According to r2SCAN+rVV10, Ag₃BiTe₃ (space group R-3, #148) has a stiffness coefficient c15 of 3.6 GPa.